Computed values

monoclinic Ta₅C₂N₃ (#8), neutral C vacancy (site 1 of 2), 30 atoms per supercell, pure elements as reference / DFT-r2SCAN / E_f: 2.1 eV
tetragonal LaRuNAs (#129), neutral N vacancy, 32 atoms per supercell, pure elements as reference / TM (remark: doubtful: it includes the strain energy of another functional's geometry) / E_f: 1.1 eV
triclinic MgC₅P₂H₁₆O₉Cl₂ (#2), neutral C vacancy (site 3 of 5), 70 atoms per supercell, pure elements as reference / r2SCAN+rVV10 / E_f: 0.8 eV
ScTe3, neutral Te vacancy (6-fold site) in a sheet, 32-atom cell, Sc-rich / MACE-MPA-0 (machine-learned potential) / E_f: -0.8 eV
SrAu10Zn2 (P-1), neutral Zn-on-Au antisite (14-fold site), 26-atom cell, from the pure elements / DFT-HSE06 (remark: doubtful: it includes the strain energy of another functional's geometry) / E_f: -0.1 eV
LiYS2 (I41/amd), neutral Y vacancy, 32-atom cell, from the pure elements / DFT-r2SCAN / E_f: 10.4 eV
tetragonal MgCd₂Zn₂O₅ (#119), neutral O vacancy (next to 4 Zn), 50 atoms per supercell, pure elements as reference / DFT-r2SCAN / E_f: 4.1 eV
monoclinic Ga₄Al₂N₅P (#8), neutral Ga vacancy (site 3 of 4), 36 atoms per supercell, pure elements as reference / DFT (LDA) (remark: doubtful: it includes the strain energy of another functional's geometry) / E_f: 4.7 eV
rhombohedral MgYAu₄Al₂ (#166), neutral Au vacancy (14-fold site), 32 atoms per supercell, pure elements as reference / DFT-HSE06 (remark: doubtful: it includes the strain energy of another functional's geometry) / E_f: 0.9 eV
tetragonal BaAu₂AgGa (#119), neutral Ga vacancy, 25 atoms per supercell, pure elements as reference / DFT-PBEsol / E_f: 1.0 eV
Mg5Au6Ga (C2/m), neutral Mg vacancy (next to 8 Au and 6 Mg), 24-atom cell, from the pure elements / PET-MAD-S 1.6 (machine-learned potential) / E_f: 1.5 eV
ScNi2AsO6 (R3), neutral Ni vacancy (site 2 of 2), 40-atom cell, from the pure elements / DFT-PBEsol / E_f: 0.6 eV
Ba2Mg6Ge3 (P31m), neutral N interstitial, 33-atom cell, from the pure elements / PET-OMAD-S (machine-learned potential) / E_f: -1.2 eV
rhombohedral Na₂SiTeO₆ (#146), neutral Te vacancy, 40 atoms per supercell, pure elements as reference / DFT-HSE06 / E_f: 12.3 eV
monoclinic CsAgPSe₃ (#14), neutral Se vacancy (site 2 of 3), 24 atoms per supercell, pure elements as reference / PET-MAD-S 1.6 (machine-learned potential) / E_f: 1.1 eV
tetragonal RbKCa₂Sb₂ (#99), neutral Rb antisite on the K site, 24 atoms per supercell, pure elements as reference / SOGGA11 / E_f: 0.0 eV